Simulation summary

| formula | space group | system | functional | computed E_g [eV] | experiment |
|---|---|---|---|---|---|
| InPd | P63/mmc | in the unit cell of AuIn | HSE06 | 0.00 | unstrained InPd (B2, Pm-3m): band gap = 0 eV (a metal, no gap) |
| PtTa5 | P2/m | - | HSE06 | 0.00 | - |
| BaSr2Ca3As6 | R32 | - | LDA | 0.00 | - |
| Au2O3 | Fdd2 | - | WC | 0.73 | - |